Computed values

With HSEsol, we obtain for cubic ZrCo5 in F-43m, #216 (remark: doubtful) a volume of 13 Å³ per atom. Calculations on cubic Ta3VC4 in Pm-3m, #221 with DFT-r2SCAN yield a volume of 11 Å³ per atom. With HSE06+D3, we obtain for hexagonal xenon in P63/mmc, #194 (under 6 GPa pressure) a volume of 40 Å³ per atom. With DFT-r2SCAN, we obtain for tetragonal Zr3RuZn2 in I4/mmm, #139 (I4/mmm-ordered, unlike-pair fraction 56%) a volume of 18 Å³ per atom.